Computed values

AMSET without the carriers' screening of phonons (r2SCAN's bands fitted to HSE06's, with spin-orbit coupling) run on La2BaO4 (#62) finished: AMSET-calculated electron mobility μ_e at 900 K = 2 cm2/V·s, maximum n-type power factor at 900 K (AMSET) = 1.8 μW/(cm K²), AMSET thermopower at n = 10¹⁹ cm⁻³ and T = 900 K = -396 uV/K, peak n-type ZT at 900 K with an assumed lattice thermal conductivity = 0.14, electron mobility μ_e at 900 K along the second-highest-mobility axis (AMSET) = 2 cm2/V·s, polar optical phonon scattering rate of electrons in the pure crystal at 900 K = 834.0 per ps
AMSET without the carriers' screening of phonons (r2SCAN's bands fitted to HSE06's, with spin-orbit coupling) run on CdAlSbS (R3m) finished: AMSET-calculated electron mobility μ_e at 900 K = 72 cm2/V·s, maximum n-type power factor at 900 K (AMSET) = 7.3 μW/(cm K²), AMSET thermopower at n = 10¹⁹ cm⁻³ and T = 900 K = -242 uV/K, peak n-type ZT at 900 K with an assumed lattice thermal conductivity = 0.47, electron mobility μ_e at 900 K along the second-highest-mobility axis (AMSET) = 64 cm2/V·s, polar optical phonon scattering rate of electrons in the pure crystal at 900 K = 104.5 per ps
AMSET without the carriers' screening of phonons (r2SCAN's bands fitted to HSE06's, with spin-orbit coupling) run on Ba2BiInS5 (Cmc21) finished: AMSET-calculated electron mobility μ_e at 900 K = 2 cm2/V·s, maximum n-type power factor at 900 K (AMSET) = 4.2 μW/(cm K²), AMSET thermopower at n = 10¹⁹ cm⁻³ and T = 900 K = -480 uV/K, peak n-type ZT at 900 K with an assumed lattice thermal conductivity = 0.32, electron mobility μ_e at 900 K along the second-highest-mobility axis (AMSET) = 1 cm2/V·s, polar optical phonon scattering rate of electrons in the pure crystal at 900 K = 654.4 per ps
AMSET without the carriers' screening of phonons (r2SCAN's bands fitted to HSE06's, with spin-orbit coupling) run on MgAg2GeS4 (#82) finished: AMSET-calculated electron mobility μ_e at 900 K = 40 cm2/V·s, maximum n-type power factor at 900 K (AMSET) = 4.5 μW/(cm K²), AMSET thermopower at n = 10¹⁹ cm⁻³ and T = 900 K = -257 uV/K, peak n-type ZT at 900 K with an assumed lattice thermal conductivity = 0.33, electron mobility μ_e at 900 K along the second-highest-mobility axis (AMSET) = 38 cm2/V·s, polar optical phonon scattering rate of electrons in the pure crystal at 900 K = 144.7 per ps
AMSET without the carriers' screening of phonons (r2SCAN's bands fitted to HSE06's, with spin-orbit coupling) run on Al2CaSb2O7 (#155) finished: AMSET-calculated electron mobility μ_e at 900 K = 2 cm2/V·s, maximum n-type power factor at 900 K (AMSET) = 4.7 μW/(cm K²), AMSET thermopower at n = 10¹⁹ cm⁻³ and T = 900 K = -498 uV/K, peak n-type ZT at 900 K with an assumed lattice thermal conductivity = 0.35, electron mobility μ_e at 900 K along the second-highest-mobility axis (AMSET) = 3 cm2/V·s, polar optical phonon scattering rate of electrons in the pure crystal at 900 K = 782.8 per ps
AMSET without the carriers' screening of phonons (r2SCAN's bands fitted to HSE06's, with spin-orbit coupling) run on BeNaSb (#194), temperature: 900, bands: hse06, carriers: electrons, doping: 19 finished: AMSET-calculated electron mobility μ_e at 900 K = 16 cm2/V·s, electron mobility μ_e at 900 K along the second-highest-mobility axis (AMSET) = 13 cm2/V·s, POP share of the total electron scattering rate at 900 K (pure crystal) = 80 %, polar optical phonon scattering rate of electrons in the pure crystal at 900 K = 175.4 per ps, electron mobility at n = 10¹⁹ cm⁻³ and 900 K (AMSET) = 14 cm2/V·s, AMSET n-type conductivity at 900 K for n = 10¹⁹ cm⁻³ = 23 S/cm
AMSET without the carriers' screening of phonons (r2SCAN's bands fitted to HSE06's, with spin-orbit coupling) run on BaZn(CO3)F2 (P63/m) finished: AMSET-calculated electron mobility μ_e at 900 K = 3 cm2/V·s, maximum n-type power factor at 900 K (AMSET) = 1.3 μW/(cm K²), AMSET thermopower at n = 10¹⁹ cm⁻³ and T = 900 K = -353 uV/K, peak n-type ZT at 900 K with an assumed lattice thermal conductivity = 0.11, electron mobility μ_e at 900 K along the second-highest-mobility axis (AMSET) = 3 cm2/V·s, polar optical phonon scattering rate of electrons in the pure crystal at 900 K = 982.1 per ps
AMSET without the carriers' screening of phonons (r2SCAN's bands fitted to HSE06's, with spin-orbit coupling) run on Zn2SiO4 phase III finished: AMSET-calculated electron mobility μ_e at 900 K = 9 cm2/V·s, maximum n-type power factor at 900 K (AMSET) = 2.3 μW/(cm K²), AMSET thermopower at n = 10¹⁹ cm⁻³ and T = 900 K = -307 uV/K, peak n-type ZT at 900 K with an assumed lattice thermal conductivity = 0.17, electron mobility μ_e at 900 K along the second-highest-mobility axis (AMSET) = 9 cm2/V·s, polar optical phonon scattering rate of electrons in the pure crystal at 900 K = 460.7 per ps
AMSET without the carriers' screening of phonons (r2SCAN's bands fitted to HSE06's, with spin-orbit coupling) run on Sc2MoO6 (P42/mnm) finished: AMSET-calculated electron mobility μ_e at 900 K = 1 cm2/V·s, maximum n-type power factor at 900 K (AMSET) = 2.1 μW/(cm K²), AMSET thermopower at n = 10¹⁹ cm⁻³ and T = 900 K = -543 uV/K, peak n-type ZT at 900 K with an assumed lattice thermal conductivity = 0.18, electron mobility μ_e at 900 K along the second-highest-mobility axis (AMSET) = 0.0 cm2/V·s, polar optical phonon scattering rate of electrons in the pure crystal at 900 K = 708.8 per ps
AMSET without the carriers' screening of phonons (r2SCAN's bands fitted to HSE06's, with spin-orbit coupling) run on columbite-type Nb2MgO6 finished: AMSET-calculated electron mobility μ_e at 900 K = 0.0 cm2/V·s, maximum n-type power factor at 900 K (AMSET) = 0.9 μW/(cm K²), AMSET thermopower at n = 10¹⁹ cm⁻³ and T = 900 K = -639 uV/K, peak n-type ZT at 900 K with an assumed lattice thermal conductivity = 0.08, electron mobility μ_e at 900 K along the second-highest-mobility axis (AMSET) = 0.0 cm2/V·s, polar optical phonon scattering rate of electrons in the pure crystal at 900 K = 974.6 per ps
AMSET without the carriers' screening of phonons (r2SCAN's bands fitted to HSE06's, with spin-orbit coupling) run on Zn2CdMg2Te5 (#119) finished: AMSET-calculated electron mobility μ_e at 900 K = 76 cm2/V·s, maximum n-type power factor at 900 K (AMSET) = 4.4 μW/(cm K²), AMSET thermopower at n = 10¹⁹ cm⁻³ and T = 900 K = -208 uV/K, peak n-type ZT at 900 K with an assumed lattice thermal conductivity = 0.33, electron mobility μ_e at 900 K along the second-highest-mobility axis (AMSET) = 82 cm2/V·s, polar optical phonon scattering rate of electrons in the pure crystal at 900 K = 117.2 per ps
AMSET without the carriers' screening of phonons (r2SCAN's bands fitted to HSE06's, with spin-orbit coupling) run on GaBe2CuTe4 (#121) finished: AMSET-calculated electron mobility μ_e at 900 K = 69 cm2/V·s, maximum n-type power factor at 900 K (AMSET) = 12.1 μW/(cm K²), AMSET thermopower at n = 10¹⁹ cm⁻³ and T = 900 K = -309 uV/K, peak n-type ZT at 900 K with an assumed lattice thermal conductivity = 0.73, electron mobility μ_e at 900 K along the second-highest-mobility axis (AMSET) = 62 cm2/V·s, polar optical phonon scattering rate of electrons in the pure crystal at 900 K = 60.3 per ps